Simulation summary

TlBaLaCuO5 (P4/nmm)
functional: DFT (r2SCAN)
ρ: 7.85 g cm⁻³
energy relative to competing phases: 27 meV/atom
atomisation energy per atom: 4.98 eV/atom

YNiO3 (Pnma)
functional: DFT (r2SCAN)
ρ: 6.18 g cm⁻³
energy relative to competing phases: -52 meV/atom

PdGeF6 (R-3)
functional: DFT (PBE)
ρ: 4.46 g cm⁻³
energy relative to competing phases: -20 meV/atom
atomisation energy per atom: 3.70 eV/atom

U2O2S (P-3m1)
functional: DFT (r2SCAN)
ρ: 10.10 g cm⁻³
atomisation energy per atom: 6.89 eV/atom
density of states at the Fermi energy: 0.03 per eV per atom

Ca2Os2O7 (Imm2)
functional: DFT (r2SCAN)
ρ: 7.03 g cm⁻³
energy relative to competing phases: -34 meV/atom
atomisation energy per atom: 5.68 eV/atom

Li4Mn5O12 (C2)
functional: r2SCAN+U
ρ: 4.20 g cm⁻³

TiEu2O4 (I4/mmm)
functional: DFT (PBE)
ρ: 7.30 g cm⁻³
energy relative to competing phases: -4 meV/atom
atomisation energy per atom: 6.16 eV/atom
density of states at the Fermi energy: 0.55 per eV per atom

Pd4Cu2BiO8 (I4/mmm)
functional: DFT (r2SCAN)
ρ: 6.82 g cm⁻³
energy relative to competing phases: 34 meV/atom
atomisation energy per atom: 4.03 eV/atom